DFT results

1. zinc-blende ZnS, point defect Er_Zn: DD-RSH-CAM distance between Er and its nearest neighbor S in the +1 charge state 2.54 angstrom, displacement of Er from the lattice site in charge state +1 0.10 angstrom, distance between Er and its nearest neighbor S in the -1 charge state 2.54 angstrom, displacement of Er from the lattice site in charge state -1 0.24 angstrom